First-principles data

## zinc tantalate (ZnTa2O6) [Imm2]
HSE06 results
computed band gap: 4.5 eV
measured: ZnTa2O6 (Pbcn): band gap 4.36 eV

## CaH4P2O8 [P-1]
r²SCAN results
computed band gap: 6.5 eV

## HfSe2S [P2_1/m]
HSE06 results
computed band gap: 1.1 eV

## caesium hexafluorozirconate (Cs2ZrF6) [P-3m1]
HSE06 results
computed band gap: 9.2 eV